Calculated properties

Calculations on the (11-23) surface plane of Co3Mg2Si (R-3m, rhombohedral) with r2SCAN yield an E_vac − E_F of 4.0 eV. Calculations on the (20-1) surface plane of Nb4Rh2PdTe12 (C2/m, monoclinic) with r2SCAN+rVV10 yield an E_vac − E_F of 4.9 eV. Calculations on the (311) surface plane of Ga2Zr (Cmmm, orthorhombic) with r2SCAN yield an E_vac − E_F of 4.2 eV. Calculations on the (111) surface plane of L12 AuPd3 (Pm-3m, cubic) with RPBE yield an E_vac − E_F of 5.1 eV. Calculations on the (10-11) surface of Mg5Pd2 (P63/mmc) with r2SCAN yield an E_vac − E_F of 3.6 eV. Calculations on the (010) surface plane of In5Ge (Cmmm, orthorhombic) with r2SCAN yield an E_vac − E_F of 4.0 eV. With r2SCAN, we obtain for the (013) surface plane of PtScSi2 (Pnma, orthorhombic) an E_vac − E_F of 4.5 eV. With r2SCAN, we obtain for the (110) surface of L12 Cu3Al (Pm-3m) an E_vac − E_F of 4.6 eV. Calculations on the (210) surface plane of Cd11Ba (I41/amd, tetragonal) with r2SCAN yield an E_vac − E_F of 3.7 eV. With r2SCAN, we obtain for the (001) surface plane of TaScC (Pmmn, orthorhombic) an E_vac − E_F of 2.8 eV. Calculations on the (110) surface plane of PtNi4U (F-43m, cubic) with r2SCAN yield an E_vac − E_F of 3.8 eV. With r2SCAN, we obtain for the (310) surface plane of Hf3C2O (C2/m, monoclinic) an E_vac − E_F of 2.5 eV. Calculations on the (112) surface of YPd2Si2 (I4/mmm) with r2SCAN+rVV10 yield an E_vac − E_F of 4.4 eV. Calculations on the (001) surface plane of TaTiN (P4/nmm, tetragonal) with r2SCAN+rVV10 yield an E_vac − E_F of 2.9 eV. Calculations on the (10-11) surface plane of CoZr3 (P-3m1, trigonal) with r2SCAN yield an E_vac − E_F of 3.7 eV. Calculations on the (101) surface plane of La6Ge3N2 (I4/mmm, tetragonal) with r2SCAN yield an E_vac − E_F of 2.3 eV. Calculations on the (110) surface plane of PbCoHf (F-43m, cubic) (spin polarization neglected) with r2SCAN yield an E_vac − E_F of 4.2 eV. Calculations on the (012) surface plane of Hf4BN2 (Cmcm, orthorhombic) with r2SCAN yield an E_vac − E_F of 4.2 eV. Calculations on the (210) surface plane of InZn2Zr2 (P4/mbm, tetragonal) with r2SCAN yield an E_vac − E_F of 4.3 eV. Calculations on the (111) surface plane of Y5Si6 (Cmmm, orthorhombic) with r2SCAN yield an E_vac − E_F of 3.6 eV. With r2SCAN+rVV10, we obtain for the (101) surface plane of W8Ta (I4/mmm, tetragonal) an E_vac − E_F of 4.2 eV. With r2SCAN, we obtain for the (001) surface plane of Sn3Nb4 (I4/mmm, tetragonal) an E_vac − E_F of 4.5 eV. Calculations on the (150) surface plane of NiLaSi2 (Cmcm, orthorhombic) (spin polarization neglected) with r2SCAN yield an E_vac − E_F of 3.7 eV. Calculations on the (0001) surface plane of 1T-CrSe2 with r2SCAN+rVV10 yield an E_vac − E_F of 6.1 eV. Calculations on the (11-20) surface plane of Chevrel-phase Mo6SmS8 with r2SCAN yield an E_vac − E_F of 5.2 eV. Calculations on the (101) surface of NaSr2Nb2O7 (I4/mmm) with r2SCAN yield an E_vac − E_F of 1.4 eV. With r2SCAN+rVV10, we obtain for the (201) surface plane of PtTa2Se7 (C2/m, monoclinic) an E_vac − E_F of 5.4 eV. Calculations on the (110) surface plane of Rh2MgSb (Fm-3m, cubic) with r2SCAN+rVV10 yield an E_vac − E_F of 4.3 eV. With r2SCAN, we obtain for the (011) surface plane of Nb3Sc2Si3 (Cmcm, orthorhombic) an E_vac − E_F of 3.8 eV. Calculations on the (131) surface of ThGe2 (Cmmm) with r2SCAN yield an E_vac − E_F of 3.7 eV. With PBEsol, we obtain for the (211) surface plane of AlGaSc2 (Fm-3m, cubic) an E_vac − E_F of 3.5 eV. Calculations on the (221) surface of L12 YPd3 (Pm-3m) with r2SCAN yield an E_vac − E_F of 3.9 eV.